Simulation summary

Crystal	Space group	System	Method	Remark	Result
RbOsF6	R-3m	-	DFT (PBEsol)	-	B$_0$ 14 GPa
Mg$_4$CoNiO$_6$	C2/m, No. 12	-	DFT-LDA	doubtful: it includes the strain energy of another functional's geometry	E$_f$ -2.4 eV atom⁻¹
RbCrS$_2$	R3m, No. 160	-2% (10$\bar{1}$0) biaxial strain	DFT (PBEsol)	-	cell volume per atom 20 Å^3/atom
BaSr$_2$V$_2$O$_8$	R3m, No. 160	-	revPBE0	-	theoretical energy band gap 6.2 eV
ZrMgSi	P$\bar{6}$m2, No. 187	-	PET-OMAD-S (machine-learned potential)	doubtful: it relaxed to a cell whose proportions differ from the given one's by over 8%	cell volume per atom 18 Å^3/atom
NaBVO$_4$	I$\bar{4}$, No. 82	-	TPSS	doubtful: it includes the strain energy of another functional's geometry	E$_f$ -2.2 eV atom⁻¹
AlBP$_2$	Pmn2$_1$, No. 31	+0.8% [001] uniaxial strain	r2SCAN meta-GGA	-	strain energy per atom 0.673 meV atom⁻¹; uniaxial stress (+ tensile, − compressive) 1.784 GPa
NiAuSn$_4$	P4/mmm, No. 123	-	DFT-LDA	-	density of electronic states g(E) within roughly 0.4 eV on either side of the Fermi level 0.486 states/eV per atom
TaNbCo2Si2	P-4m2	+1.5% biaxial strain in the (001) plane, other dimensions held	r2SCAN meta-GGA	-	lowest zone-centre optic mode frequency (negative when imaginary) 143.8 cm^-1; relative permittivity ε$_r$ (electronic contribution, averaged over directions) 19.35; isotropically averaged refractive index n(λ → ∞) 4.399
NbAgCo$_3$Ni	R3m, No. 160	-	HSE06 hybrid DFT	-	theoretical energy band gap 0.0 eV
K$_3$NaS$_4$O$_{10}$	Pm, No. 6	-	MACE-MPA-0 (machine-learned potential)	doubtful: it relaxed to a cell whose proportions differ from the given one's by over 8%	E$_f$ -1.7 eV atom⁻¹
SrCaAl$_2$Si$_2$O$_8$F$_2$	C2, No. 5	-	PBEsol+D3	-	E$_f$ -3.3 eV atom⁻¹
SnMoS2Te2	P-6m2	-	rVV10	-	E$_f$ -0.2 eV atom⁻¹
TeSeO$_6$	R$\bar{3}$, No. 148	-	r2SCAN+D3(BJ)-ATM	-	lowest zone-centre optic mode frequency (negative when imaginary) 234.5 cm^-1; relative permittivity ε$_r$ (electronic contribution, averaged over directions) 5.322; isotropically averaged refractive index n(λ → ∞) 2.307
Cu$_2$InGaW$_4$O$_{16}$	C2, No. 5	-	HSE06 hybrid DFT	-	crystal density 7.896 g/cm^3; mean distance to the closest neighbouring atom 1.867 Å; a-axis lattice constant 9.528 Å; cell length b 11.67 Å; c-axis length 4.929 Å; conventional unit cell angle β 91.02 °
WAlO4	Cmmm	+1% biaxial strain in the (001) plane	r2SCAN meta-GGA	-	theoretical energy band gap 0.0 eV
Pt$_2$Ge	I4/mmm, No. 139	-	DFT (PBEsol)	-	density of electronic states g(E) within roughly 0.2 eV on either side of the Fermi level 0.268 states/eV per atom; ⟨v$_F$⟩ 10.36 10⁵ m/s; G$_H$ 54.88 GPa; Hill-averaged Young's modulus 151.1 GPa; elastic stiffness coefficient c$_{11}$ 265.0 GPa; elastic stiffness coefficient c$_{12}$ 211.3 GPa
ZrVN$_2$	Pmma, No. 51	-	SevenNet-0 (machine-learned potential)	-	E$_f$ -1.2 eV atom⁻¹
ScInO$_3$	Pmn2$_1$, No. 31	-	DFT (PBEsol)	doubtful: the cell and its end members may not have kept one structure	excess enthalpy over a mechanical mixture of Pnma Sc$_2$O$_3$ and Pnma In$_2$O$_3$ 24.87 meV atom⁻¹
GeC	Ama2, No. 40	-	r2SCAN meta-GGA	-	cell volume per atom 16 Å^3/atom
InAlGe2	P4/mmm	-	SCAN	-	cell volume per atom 20 Å^3/atom
Ga$_3$NP$_2$	I$\bar{4}$m2, No. 119	-3% [001] uniaxial strain	PBEsol on HSE06 bands+SOC	-	one-third of the trace of the electron mobility tensor at 300 K 1708 cm²/(V s); μ$_e$ along the stress axis at 300 K 2089 cm²/(V s); mean electron mobility transverse to the applied stress at 300 K 1517 cm²/(V s); isotropically averaged hole mobility (T = 300 K) 193.4 cm²/(V s); hole mobility parallel to the applied stress at 300 K 144.1 cm²/(V s); 300 K mobility of holes averaged over directions perpendicular to the stress 218.0 cm²/(V s)
LiScRhP	F$\bar{4}$3m, No. 216	-	PET-MAD-S 1.6 (machine-learned potential)	-	cell volume per atom 14 Å^3/atom
Be$_2$Ru	P6$_3$/mmc, No. 194	-	r2SCAN+D3(BJ)-ATM	-	cell volume per atom 9 Å^3/atom